Simulation summary

compound; space group; system; method; remark; result
monoclinic HfO2; P21/c; Sn on Hf's site next to Y on Hf's site, charge 0, spin 1/2, about C1 symmetry, nucleus: Sn with 6 O at 2.00 to 2.13 Å, part of the defect, 2.71 Å from the atom with the most spin; HSE06; -; "atomic spin population (Voronoi partitioning) -0.007 electrons; s-orbital spin population in the atom's PAW sphere -0.003 electrons; net p-electron spin within the atom's projector augmented-wave sphere -0.005 electrons; Nd↑ − Nd↓ in the atom's PAW sphere -0.002 electrons"
diamond cubic Si; -; Se–N defect pair (Se_Si–N_Si), spin-polarized, total moment 0 μB at charge state +1 and 1 μB at charge state 0; HSE06; "depends on the cell's size; such barriers missed their lab check, and real ones can be far lower"; "classical electron capture barrier at charge +1 from the configuration coordinate diagram 0.07 eV; electron capture barrier from Marcus theory (initial charge state +1) 0.04 eV"
H-adsorbed β-Ga2O3(010) (rearranged, initially bare, 20.4 atoms/nm²); -; reaction 1/2 H2(g) → H(surface), 1.37 nm² slab cell; r2SCAN+rVV10; "not checked against measurements; a rebuilt layer, which a real surface needn't reach"; mean ΔE_rxn from 14.6 nm⁻² up to this coverage 0.18 eV
4H-SiC; -; Pd substitutional on Si, 4H structure, defect on Si_h with net charge -1 and 3 unpaired electrons; HSE06 (partly with r2SCAN force constants) + T-matrix; "not checked against measurements; the defect's scattering is probably a little low; a charged defect's resonance can depend on the cell's size; leaves out scattering by the defect's spin or reorientation; from a small supercell, whose images affect the defect strongly"; lowest resonance frequency in phonon scattering from the phase shifts, including broad resonances 4.0 THz
interstitial O near the orthorhombic Hf0.5Zr0.5O2(100)/amorphous SiO2 interface; -; 3.0 Å into the orthorhombic Hf0.5Zr0.5O2 from interface 2, bonded to 1 Hf + 2 Zr at charge +1, bonded to 1 Hf + 2 Zr at charge -2; HISS; "one site in one model; the defect moves or rebonds away from this site; its depth differs with its charge; the same calculation in HSE06 missed its lab check"; effective correlation energy U_eff at charge state -1 -1.43 eV
gaseous HfHCl2; -; name: dichlorohydridohafnium; binary-encounter-Bethe (BEB) theory on G0W0 levels//ωB97X-D3(BJ); not checked against measurements; "total electron-impact ionization cross section at 50 eV 11.7 Å²; total electron-impact ionization cross section at 70 eV 12.0 Å²; total electron-impact ionization cross section at 100 eV 11.4 Å²; total electron-impact ionization cross section at 200 eV 8.69 Å²; total electron-impact ionization cross section at 500 eV 4.96 Å²; total electron-impact ionization cross section at 1000 eV 2.97 Å²"
NiSi; Pnma, orthorhombic; structure type MnP, lattice parameters b < a < c, loaded normal to (010) under uniaxial strain conditions, zero lateral strain; r2SCAN; "not well converged with the k-mesh, so an early peak may not be real; past the first instability in r2SCAN"; true stress in tension at 37.5% strain 36.5 GPa
amorphous Al2O3 on amorphous InGaZnO4; -; "Zn atom (bonded to 4 O at 1.95 to 2.17 Å and 1 F at 2.11 Å; bonded to the added F; 4.0 Å into the amorphous InGaZnO4 from the interface) at Sn on Ga's site with added F (charge 0; 2.8 Å into the amorphous InGaZnO4 from the interface) in a stack"; HSE06 ΔSCF; "atoms' shifts narrowly missed their lab check; one small model of the interface; includes a wider rearrangement of the stack"; XPS binding-energy shift of Zn 2p from the same atom's defect-free value -0.24 eV
ordered Mg0.5Zn0.5Se; P-4m2, tetragonal; Pd interstitial, ordered phase of the alloy; HSE06; -; "closest palladium–zinc distance, charge state +2 2.75 Å; closest palladium–zinc distance, charge state +1 2.65 Å; closest palladium–selenium distance, charge state 0 2.67 Å"
TaIr3(100) surface; Pm-3m, cubic; L1₂, asymmetric 15.6 Å slab, p(1×1) relaxed cell, cleavage between layers spaced 1.95 Å, mixed Ir/Ta termination on one face and pure Ir on the other; r2SCAN; -; "vacuum work function (on the side cut with Ir and Ta outermost) 5.08 eV; vacuum work function (on the side cut with Ir outermost) 4.97 eV"
a-InZnO (In:Zn = 2:1); -; O atom (bonded to 3 In and 1 Zn at 2.04 to 2.35 Å), quenched structure 6, no defects; HSE06 on r2SCAN geometries; "such values missed their lab check; a learned potential made the glass"; ¹⁷O quadrupolar coupling constant C_Q 2.20 MHz
a Si vacancy near the interface of HfO2 on Si(001); -; 4.6 Å into the Si from interface 2, the lower (001) face of Si against HfO2, at a site bonded to 4 Si; r2SCAN; "one site in one model; the same calculation in HSE06 missed its lab check"; effective correlation energy U_eff at charge state +1 0.03 eV